DFT results

cubic boron nitride, Co substituting for B (CoB), charge 0, spin 1, about Cs symmetry, nucleus: N with 3 B at 1.51 to 1.55 Å and 1 Co at 1.77 Å, 1.77 Å from the atom with the most spin / DD-PBE0 on HSE06 geometries (remark: the sign means little, as η is near 1) / quadrupole coupling eQVzz/h of ¹⁴N -0.64 MHz
wurtzite gallium(III) nitride (P6_3mc, hexagonal), Au substituting for Ga (AuGa), charge +1, spin 3/2, about C3v symmetry, nucleus: N with 4 Ga at 1.93 to 1.96 Å, 4.93 Å from the atom with the most spin, mean of 6 alike / r2SCAN on HSE06 geometries / quadrupole coupling eQVzz/h of ¹⁴N 0.15 MHz / net spin on the atom (in its Voronoi cell) 0.032 electrons